At the harmonic transition-state theory on optB88-vdW//rev-vdW-DF2 level, RuOF(a) → RuO(a) + F(a) on the Ru(0001) surface with a preadsorbed boron density of 23.6 atoms/nm² (supercell area of 1.02 nm²) (remark: the same calculation in rev-vdW-DF2 missed its lab check on clean surfaces' barriers; a pose with a barely broken bond is lower; an adsorbed state may be short-lived; the layer has a lower arrangement that the search missed; the surface itself rearranges; the search may have missed a lower arrangement of the layer; only an estimate, as no saddle converged) shows a log10 of the forward rate constant in s⁻¹ (200 °C) of 12.3, a log10 of the forward rate constant in s⁻¹ (300 °C) of 12.4 and a log10 of the forward rate constant in s⁻¹ (400 °C) of 12.4.
According to harmonic transition-state theory on optB88-vdW//rev-vdW-DF2, the reaction SiHI2* → SiHI* + I* on Si-terminated hexagonal MoSi2(10-11) (remark: the same calculation in rev-vdW-DF2 missed its lab check on barriers; the surface itself rearranges; an adsorbate has partly split) has a log10 of the forward rate constant in s⁻¹ (200 °C) of 11.7, a log10 of the forward rate constant in s⁻¹ (300 °C) of 11.9 and a log10 of the forward rate constant in s⁻¹ (400 °C) of 12.0.
According to harmonic transition-state theory on optB88-vdW//rev-vdW-DF2, the reaction Mo(CH2CHCH2)Cp(CO)2* → MoCp(CO)2* + CH2CHCH2* on Mo(111) (remark: the same calculation in rev-vdW-DF2 missed its lab check on barriers) has a log10 of the forward rate constant in s⁻¹ (200 °C) of 12.0, a log10 of the forward rate constant in s⁻¹ (300 °C) of 12.5, a log10 of the forward rate constant in s⁻¹ (400 °C) of 12.8, a log10 of the backward rate constant in s⁻¹ (300 °C, per site at unit coverages) of -2.0 and a log10 of the reaction probability per collision from the gas (300 °C) of 0.0.
At the harmonic transition-state theory on optB88-vdW//rev-vdW-DF2 level, the reaction iPr-amd* → CH3CH(CH3)NC(CH2)NCH(CH3)CH3* + H* on Si-terminated CoSi2(111) (iPr-amd: N,N'-diisopropylacetamidinate) (remark: the same calculation in rev-vdW-DF2 missed its lab check on barriers) shows a log10 of the forward rate constant in s⁻¹ (200 °C) of 6.1, a log10 of the forward rate constant in s⁻¹ (300 °C) of 7.3, a log10 of the forward rate constant in s⁻¹ (400 °C) of 8.1 and a log10 of the backward rate constant in s⁻¹ (300 °C, per site at unit coverages) of 7.8.
At the harmonic transition-state theory on RPBE//rev-vdW-DF2 level, the reaction Al(C2H5)I* → Al(C2H5)* + I* on Al-terminated θ-CuAl2(001) (remark: the saddle has no imaginary mode on a rigid slab) shows a log10 of the forward rate constant in s⁻¹ (200 °C) of 10.3, a log10 of the forward rate constant in s⁻¹ (300 °C) of 10.7, a log10 of the forward rate constant in s⁻¹ (400 °C) of 11.0 and a log10 of the backward rate constant in s⁻¹ (300 °C, per site at unit coverages) of 11.8.
According to harmonic transition-state theory on r2SCAN+rVV10//rev-vdW-DF2, the reaction Al(CH3CH(CH2)CH3)2* → Al(CH3CH(CH2)CH3)* + CH3CH(CH2)CH3* on Al-terminated RuAl(100) (remark: the same calculation in rev-vdW-DF2 missed its lab check on barriers) has a log10 of the forward rate constant in s⁻¹ (200 °C) of 3.7, a log10 of the forward rate constant in s⁻¹ (300 °C) of 5.4, a log10 of the forward rate constant in s⁻¹ (400 °C) of 6.5 and a log10 of the backward rate constant in s⁻¹ (300 °C, per site at unit coverages) of 9.6.
At the harmonic transition-state theory on optB88-vdW//rev-vdW-DF2 level, Al(N(CH3)2)(CH3)(ad) dissociation to Al(CH3)(ad) + N(CH3)2(ad) over Al3Ta(110) (Al termination) (remark: the same calculation in rev-vdW-DF2 missed its lab check on barriers) shows a log10 of the forward rate constant in s⁻¹ (200 °C) of 3.2, a log10 of the forward rate constant in s⁻¹ (300 °C) of 5.0, a log10 of the forward rate constant in s⁻¹ (400 °C) of 6.2 and a log10 of the backward rate constant in s⁻¹ (300 °C, per site at unit coverages) of 9.2.
According to harmonic transition-state theory on r2SCAN+rVV10//rev-vdW-DF2, the reaction cyclo[CH2CH2CH2CH2CH2CH2]* → cyclo[CH2CH2CH2CH2CH2CH]* + H* on Rh(111) (remark: the same calculation in rev-vdW-DF2 missed its lab check on barriers; the slab's lower magnetic state isn't used) has a log10 of the forward rate constant in s⁻¹ (200 °C) of 7.3, a log10 of the forward rate constant in s⁻¹ (300 °C) of 8.3, a log10 of the forward rate constant in s⁻¹ (400 °C) of 9.0, a log10 of the backward rate constant in s⁻¹ (300 °C, per site at unit coverages) of 7.2 and a log10 of the reaction probability per collision from the gas (300 °C) of 0.0.
According to harmonic transition-state theory on RPBE//rev-vdW-DF2, the surface reaction cyclo[CH2CH2CHCHCH](ads) → CpH(ads) + H(ads) on N/Ti-terminated TiN(100) has a log10 of the forward rate constant in s⁻¹ (200 °C) of 4.1, a log10 of the forward rate constant in s⁻¹ (300 °C) of 5.7, a log10 of the forward rate constant in s⁻¹ (400 °C) of 6.9 and a log10 of the backward rate constant in s⁻¹ (300 °C, per site at unit coverages) of 10.2.
According to harmonic transition-state theory on optB88-vdW//rev-vdW-DF2, breakdown of COOH already adsorbed on iridium (111) into CO* and OH* (remark: the same calculation in rev-vdW-DF2 missed its lab check on barriers) has a log10 of the forward rate constant in s⁻¹ (200 °C) of 9.4, a log10 of the forward rate constant in s⁻¹ (300 °C) of 10.2, a log10 of the forward rate constant in s⁻¹ (400 °C) of 10.7 and a log10 of the backward rate constant in s⁻¹ (300 °C, per site at unit coverages) of 6.3.
At the harmonic transition-state theory on optB88-vdW//rev-vdW-DF2 level, splitting of adsorbed cyclo[CH(SiH2)CHCHCHCH] into adsorbed Cp and adsorbed SiH2 on the Si-terminated (110) facet of Mo3Si (remark: the same calculation in rev-vdW-DF2 missed its lab check on barriers) shows a log10 of the forward rate constant in s⁻¹ (200 °C) of 10.6, a log10 of the forward rate constant in s⁻¹ (300 °C) of 11.2, a log10 of the forward rate constant in s⁻¹ (400 °C) of 11.6 and a log10 of the backward rate constant in s⁻¹ (300 °C, per site at unit coverages) of 9.8.
According to harmonic transition-state theory on RPBE//rev-vdW-DF2, iodine loss from adsorbed SiHI (SiHI* → SiH* + I*) on the Ni/Si-terminated NiSi(010) slab with bulk axes b < a < c has a log10 of the forward rate constant in s⁻¹ (200 °C) of 10.5, a log10 of the forward rate constant in s⁻¹ (300 °C) of 10.9, a log10 of the forward rate constant in s⁻¹ (400 °C) of 11.1 and a log10 of the backward rate constant in s⁻¹ (300 °C, per site at unit coverages) of 7.9.
According to harmonic transition-state theory on optB88-vdW//rev-vdW-DF2, the reaction AlHF2* → AlHF* + F* on W(110) (remark: the same calculation in rev-vdW-DF2 missed its lab check on barriers) has a log10 of the forward rate constant in s⁻¹ (200 °C) of 6.9, a log10 of the forward rate constant in s⁻¹ (300 °C) of 8.0, a log10 of the forward rate constant in s⁻¹ (400 °C) of 8.7, a log10 of the backward rate constant in s⁻¹ (300 °C, per site at unit coverages) of 10.8 and a log10 of the reaction probability per collision from the gas (300 °C) of 0.0.
At the harmonic transition-state theory on optB88-vdW//rev-vdW-DF2 level, the reaction CH3CH(CH3)NH2* → CH3CH(CH3)NH* + H* on Al/Ni-terminated NiAl(110) (remark: the same calculation in rev-vdW-DF2 missed its lab check on barriers) shows a log10 of the forward rate constant in s⁻¹ (200 °C) of 3.9, a log10 of the forward rate constant in s⁻¹ (300 °C) of 5.5, a log10 of the forward rate constant in s⁻¹ (400 °C) of 6.6, a log10 of the backward rate constant in s⁻¹ (300 °C, per site at unit coverages) of 5.9 and a log10 of the reaction probability per collision from the gas (300 °C) of -1.5.
At the harmonic transition-state theory on rev-vdW-DF2 level, cleavage of a bond to H in BH2N(C(CH3)(NCH3))(CH3)* forming BHN(C(CH3)(NCH3))(CH3)* and H* on copper (111) (remark: this method missed its lab check on barriers) shows a log10 of the forward rate constant in s⁻¹ (200 °C) of 6.6, a log10 of the forward rate constant in s⁻¹ (300 °C) of 7.8, a log10 of the forward rate constant in s⁻¹ (400 °C) of 8.6, a log10 of the backward rate constant in s⁻¹ (300 °C, per site at unit coverages) of 11.0 and a log10 of the reaction probability per collision from the gas (300 °C) of -1.4.
According to harmonic transition-state theory on optB88-vdW//rev-vdW-DF2, the dissociation Al(C2H5)2(acac)* → Al(C2H5)2* + acac* on the Al/Sc-terminated Al3Sc(111) surface (acac: acetylacetonate) (remark: the same calculation in rev-vdW-DF2 missed its lab check on barriers; DFT didn't follow the whole path) has a log10 of the forward rate constant in s⁻¹ (200 °C) of 8.5, a log10 of the forward rate constant in s⁻¹ (300 °C) of 9.3, a log10 of the forward rate constant in s⁻¹ (400 °C) of 9.9, a log10 of the backward rate constant in s⁻¹ (300 °C, per site at unit coverages) of 6.6 and a log10 of the reaction probability per collision from the gas (300 °C) of 0.0.
According to harmonic transition-state theory on r2SCAN+rVV10//rev-vdW-DF2, AlH3(N(CH3)3)(a) → AlH3(a) + N(CH3)3(a) on mixed Al/Ir-terminated IrAl (110) (remark: the same calculation in rev-vdW-DF2 missed its lab check on barriers; it probably has a faster way to split) has a log10 of the forward rate constant in s⁻¹ (200 °C) of 3.4, a log10 of the forward rate constant in s⁻¹ (300 °C) of 5.2, a log10 of the forward rate constant in s⁻¹ (400 °C) of 6.5 and a log10 of the reaction probability per collision from the gas (300 °C) of 0.0.
According to harmonic transition-state theory on r2SCAN+rVV10//rev-vdW-DF2, the reaction Ta(CH3O)* → Ta* + CH3O* on N-terminated ε-TaN(10-11) (remark: the same calculation in rev-vdW-DF2 missed its lab check on barriers) has a log10 of the forward rate constant in s⁻¹ (200 °C) of -1.9, a log10 of the forward rate constant in s⁻¹ (300 °C) of 0.5, a log10 of the forward rate constant in s⁻¹ (400 °C) of 2.2 and a log10 of the backward rate constant in s⁻¹ (300 °C, per site at unit coverages) of 6.4.
At the harmonic transition-state theory on rev-vdW-DF2 level, the fragmentation of cyclo[C(CH2CH3)(SiI2)CHCHCHCH] into ethylcyclopentadienyl and SiI2 (all species adsorbed) on the Ru/Si-terminated (110) plane of RuSi in its CsCl-type phase (remark: this method missed its lab check on barriers) shows a log10 of the forward rate constant in s⁻¹ (200 °C) of 1.3, a log10 of the forward rate constant in s⁻¹ (300 °C) of 3.3, a log10 of the forward rate constant in s⁻¹ (400 °C) of 4.6 and a log10 of the backward rate constant in s⁻¹ (300 °C, per site at unit coverages) of 5.0.
According to harmonic transition-state theory on r2SCAN+rVV10//rev-vdW-DF2, dissociation of adsorbed SiH2I into adsorbed SiHI and an adsorbed H atom on Si-terminated MnP-type RhSi(011) (axes b < a < c) (remark: the same calculation in rev-vdW-DF2 missed its lab check on barriers) has a log10 of the forward rate constant in s⁻¹ (200 °C) of 9.1, a log10 of the forward rate constant in s⁻¹ (300 °C) of 9.9, a log10 of the forward rate constant in s⁻¹ (400 °C) of 10.4 and a log10 of the backward rate constant in s⁻¹ (300 °C, per site at unit coverages) of 9.1.
At the harmonic transition-state theory on RPBE//rev-vdW-DF2 level, the reaction Al(N(CH3)2)(CH3)* → Al(N(CH3)2)* + CH3* on Al-terminated γ-TiAl(110) (remark: only an estimate, as no saddle converged) shows a log10 of the forward rate constant in s⁻¹ (200 °C) of 3.1, a log10 of the forward rate constant in s⁻¹ (300 °C) of 4.7, a log10 of the forward rate constant in s⁻¹ (400 °C) of 5.9 and a log10 of the backward rate constant in s⁻¹ (300 °C, per site at unit coverages) of 11.2.
According to harmonic transition-state theory on r2SCAN+rVV10//rev-vdW-DF2, the reaction Co(Me-amd)* → Co(CH3NC(CH3)NCH2)* + H* on Al/Co-terminated CoAl(110) (Me-amd: N,N'-dimethylacetamidinate) (remark: the same calculation in rev-vdW-DF2 missed its lab check on barriers; the energy of spin polarization is rev-vdW-DF2's; the slab's lower magnetic state isn't used) has a log10 of the forward rate constant in s⁻¹ (200 °C) of 11.5, a log10 of the forward rate constant in s⁻¹ (300 °C) of 11.8 and a log10 of the forward rate constant in s⁻¹ (400 °C) of 12.0.
According to harmonic transition-state theory on optB88-vdW//rev-vdW-DF2, the step from Si3H8* + F* to SiH3SiH2SiH2* + HF* on the C49-TiSi2(021) slab terminated by silicon (axes chosen so that b > c > a) (remark: the same calculation in rev-vdW-DF2 missed its lab check on barriers; an adsorbate has partly split; the surface itself rearranges; a lower path, on which other bonds change too, may exist; a much lower path may exist) has a log10 of the forward rate constant in s⁻¹ (200 °C, per site at unit coverages) of -8.9, a log10 of the forward rate constant in s⁻¹ (300 °C, per site at unit coverages) of -5.0 and a log10 of the forward rate constant in s⁻¹ (400 °C, per site at unit coverages) of -2.3.